Cs₃RbNi₂Bi₄ in Amm2
functional: r²SCAN
enthalpy of mixing ΔH_mix from the Cmcm end members Cs₂NiBi₂ and Rb₂NiBi₂: -4.294 meV/atom